{"compound": "a-HfO₂ with a surface OH coverage of 6.7 per nm²", "system": "reaction SnCl4 → SnCl3* + Cl*, surface cell area 1.19 nm², p = 10 Pa", "method": "transition-state theory on HSE06-D3(BJ)//r²SCAN+rVV10", "remark": "r2SCAN+rVV10 missed its lab check on sticking probabilities; one patch of a glass that a learned potential made", "log10 of the rate constant of the reaction from the adsorbed state in s⁻¹ (250 °C)": 3.7}
{"compound": "amorphous SiO2 with 4.1 OH per nm²", "system": "reaction O-H* + Hf(NMe2)4 → O-Hf(NMe2)3* + HNMe2 (Hf(NMe2)4 = tetrakis(dimethylamido)hafnium) at a full inhibitor layer of acetic acid (bound by AcOH + OH* → C2H3O2* + H2O; 3.4 per nm²), 1.45 nm² cell, gas at 10 Pa", "method": "transition-state theory on optB88-vdW//r²SCAN+rVV10", "remark": "not checked against measurements; from a constrained structure, not a true saddle; one patch of a glass that a learned potential made; the slab has a lower form; with estimated vibrations", "log10 of the rate constant of the reaction from the adsorbed state in s⁻¹ (250 °C)": 2.1}
{"compound": "pristine Mo(110)", "system": "reaction Mo(NtBu)2(NMe2)2 → Mo(NtBu)(NMe2)2* + NtBu* (Mo(NtBu)2(NMe2)2 = bis(tert-butylimido)bis(dimethylamido)molybdenum) at a full inhibitor layer of butanal (bound by butanal → C4H7O* + ½ H2; 5.9 per nm²), less one molecule per cell,, surface cell area 1.54 nm², p = 10 Pa", "method": "transition-state theory on rev-vdW-DF2//r²SCAN+rVV10", "remark": "not checked against measurements; a structure isn't fully relaxed; a surface atom is drawn up, over an unknown barrier; from a constrained structure, not a true saddle; its electronic state is in doubt; with estimated vibrations", "log10 of the rate constant of the reaction from the adsorbed state in s⁻¹ (250 °C)": -55.3}
{"compound": "pristine Ru(0001)", "system": "reaction TiCl4 → TiCl3* + Cl* at a full inhibitor layer of acetic acid (bound by AcOH → C2H3O2* + ½ H2; 7.6 per nm²), less one molecule per cell,, surface cell area 1.57 nm², p = 10 Pa", "method": "transition-state theory on rev-vdW-DF2//r²SCAN+rVV10", "remark": "not checked against measurements; from a constrained structure, not a true saddle; includes a rearrangement of the surface; the top may be a constrained point on the way into the layer; with estimated vibrations", "log10 of the rate constant of the reaction from the adsorbed state in s⁻¹ (250 °C)": 3.9}
{"compound": "pristine W(110)", "system": "reaction [C3H8N]* + Hf(NMe2)4 → NMe2* + [C3H8N]Hf(NMe2)3* (Hf(NMe2)4 = tetrakis(dimethylamido)hafnium) at a full inhibitor layer of trimethylamine (bound by NMe3 → C3H8N* + ½ H2; 3.4 per nm²), surface cell area 1.48 nm², p = 10 Pa", "method": "transition-state theory on optB88-vdW//r²SCAN+rVV10", "remark": "not checked against measurements; a structure isn't fully relaxed; from a constrained structure, not a true saddle; with estimated vibrations", "log10 of the rate constant of the reaction from the adsorbed state in s⁻¹ (250 °C)": -15.3}
{"compound": "amorphous Si₃N₄ with 4.3 NH₂ and 4.3 NH per 100 Å² of surface", "system": "reaction Mo(MeCp)(CO)2(NO) → Mo(MeCp)(CO)(NO)* + CO (Mo(MeCp)(CO)2(NO) = dicarbonyl(methylcyclopentadienyl)(nitrosyl)molybdenum) at a full inhibitor layer of acetic acid (bound by AcOH + NH2* → C2H3O2* + NH3; 4.3 per nm²), less one molecule per cell,, surface cell area 1.16 nm², p = 10 Pa", "method": "transition-state theory on ωB97M-V//r²SCAN+rVV10", "remark": "not checked against measurements; its edge-sharing tetrahedra may be unusually reactive; one patch of a glass that a learned potential made; the slab has a lower form; with estimated vibrations", "log10 of the rate constant of the reaction from the adsorbed state in s⁻¹ (250 °C)": -4.3}
{"compound": "clean TiN(100) surface", "system": "reaction InCp → C5H4In* + H* (by C-H scission, with the H going to the surface's N; InCp = (cyclopentadienyl)indium), surface cell area 1.16 nm², p = 10 Pa", "method": "transition-state theory on rev-vdW-DF2//r²SCAN+rVV10", "remark": "this method missed its lab check on sticking probabilities; its electronic state is in doubt; with estimated vibrations", "log10 of the rate constant of the reaction from the adsorbed state in s⁻¹ (250 °C)": 1.4}
{"compound": "a-Al₂O₃ with a surface OH coverage of 7.2 per nm²", "system": "reaction O-H* + Mo(MeCp)(CO)2(NO) → O-Mo(CO)2(NO)* + MeCpH (Mo(MeCp)(CO)2(NO) = dicarbonyl(methylcyclopentadienyl)(nitrosyl)molybdenum) at a full inhibitor layer of (dimethylamino)trimethylsilane (bound by SiMe3(NMe2) + H* → SiC3H9* + C2H7N; 2.7 per nm²), less one molecule per cell,, surface cell area 1.11 nm², p = 10 Pa", "method": "transition-state theory on ωB97M-V//r²SCAN+rVV10", "remark": "not checked against measurements; an unconfirmed saddle; one patch of a glass that a learned potential made; the slab has a lower form; with estimated vibrations", "log10 of the rate constant of the reaction from the adsorbed state in s⁻¹ (250 °C)": -6.7}